* Ta$_{2}$RhB$_{2}$ (space group P4/mbm, No. 127): GGA-PBE calculated VBM–CBM gap 0.00 eV
* CuO (space group P4$_{2}$/mmc, No. 131): r²SCAN largest atomic magnetic moment 0.58 μ_B, magnetization 0.00 T, energetic preference for ferromagnetism over the lowest-lying alternative ordering -39 meV per magnetic atom; vs experimental value: CuO (C2/c): ordered moment = 0.65 μB (for Cu)
* Rb$_{3}$Mn$_{4}$Fe$_{2}$Sb$_{6}$ (space group C2/m, No. 12): r²SCAN largest atomic magnetic moment 4.10 μ_B, magnetization 0.00 T, Fermi-level spin polarization magnitude 0.0 %, energetic preference for ferromagnetism over the lowest-lying alternative ordering -209.6 meV per magnetic atom
* CsRb$_{2}$Au$_{3}$As$_{2}$ (space group R$\bar{3}$m, No. 166): DD-r2SCANH with spin-orbit coupling lowest direct band-to-band transition energy minus band gap in DD-r2SCANH 0.07 eV